Calculated properties

PBE run on ferroelectric LiNbO3 (R3c), (11-20) surface, 10.4 Å film finished: E_vac − E_CBM = 3.52 eV; vs experiment: LiNbO3 (R3c): electron affinity 1.5 eV